Calculated properties

Within PBEsol, Cu/Cu(111), single adatom at a B-type step (remark: the same calculation in r2SCAN+rVV10 missed its lab check on metal adatoms) is found to have an adsorption energy at the step's foot, from the free atom (negative if bound) of -3.803 eV.

Within RPBE, an isolated Ir adatom at an Ni-alloyed B-type step edge on Ir(111) (Ni in alternate edge sites) (remark: the same calculation in r2SCAN+rVV10 missed its lab check on metal adatoms; the adatom is metastable, as it's lower once it enters or rearranges the surface; the added element's arrangement is assumed) is found to have an adsorption energy at the step's foot, from the free atom (negative if bound) of -5.543 eV.